Computed values

Formula, Symmetry, Case, Method, Remark, Result
V5S8, C2/m, "Nb on the vanadium site (Nb_V) (site 3 of 3), sublattice concentration 1/10", r2SCAN, -, density of states within about 0.4 eV of the Fermi level 0.418 states/eV per atom; spin polarisation near the Fermi level 32.26 %; net spin moment of the cell 14.76 μB; largest spin moment on one atom 1.636 μB
NbWMo2, P4/mmm, "neutral Mo-on-W antisite, 32-atom cell", HISS, -, density of states within about 0.4 eV of the Fermi level 0.374 states/eV per atom
SrAg2GaSi, I4mm, "(100) surface, 8.9 Å film", r2SCAN, -, work function 3.4 eV
stannite Cu2ZnSiTe4, -, "Pb on the Cu site (Pb_Cu), sublattice concentration 1/8", PBEsol+D3, doubtful: it includes the strain energy of another functional's geometry, substitution energy 1.2 eV
Cr3Rh4, C2/m, -, r2SCAN, -, shortest distance between two atoms 2.496 Å
D022 VAl3, -, "Y on the vanadium site (Y_V), sublattice concentration 1/9", PET-OMAD-S (machine-learned potential), -, substitution energy 0.7 eV
V2WFe, Fm-3m, "Nb on the vanadium site (Nb_V), sublattice concentration 1/16", rev-vdW-DF2, -, density of states within about 0.4 eV of the Fermi level 0.905 states/eV per atom
Sr4MgZn3, Pmm2, "La on the Sr site (La_Sr) (next to 2 Mg and 5 Zn), sublattice concentration 1/16", HSE06, -, substitution energy 0.0 eV